cubic ZrWTc₂ intermetallic in Fm3̄m, (110) slab | r2SCAN+rVV10 | surface energy γ: 3.1 J/m2
trigonal LaThTc₄ intermetallic in P3̄m1 | DFT (PBE) | volume per atom: 20 A^3/atom
tetragonal ZnBeTe₂ (zinc beryllium telluride) in P4̄m2 | r2SCAN meta-GGA | formation energy from the elements: -0.5 eV per atom
tetragonal YHfSi (yttrium hafnium silicide) in I4/mmm | r2SCAN meta-GGA | density ρ: 7.31 g/cm3 | E_hull (compound itself excluded from the hull): 90 meV/atom | cohesive energy of the solid: 5.70 eV per atom | DOS(EF): 0.81 per eV per atom
Ba2OBr2 in Ibam | r2SCAN meta-GGA | volume per atom: 32 A^3/atom
Sr2InN in Pm | r2SCAN+rVV10 | magnetic moment per atom: 0.1 μB per atom
MoS2: monolayer MoS2 with 1 Mo, 1 O and 2 H added, structure feacf2 | PBEsol | energy relative to the initial configuration: -0.21 eV
SiO2: α-quartz with 1 C, 1 Na and 1 O added, in charge state +1, structure 17393e | PBEsol | energy relative to the initial configuration: -0.34 eV